First-principles data

α-gallium mononitride, platinum interstitial defect, charge +1, spin 1/2, about C1 symmetry, nucleus: Ga with 4 N at 1.90 to 1.95 Å, 3.63 Å from the atom with the most spin / HSE06 (remark: the isotropic part lacks core polarization) / principal value of A(⁶⁹Ga) closest to zero -20.9 MHz / middle principal value of A(⁶⁹Ga) by magnitude -24.0 MHz / ⁶⁹Ga principal hyperfine coupling constant (largest in magnitude) -25.1 MHz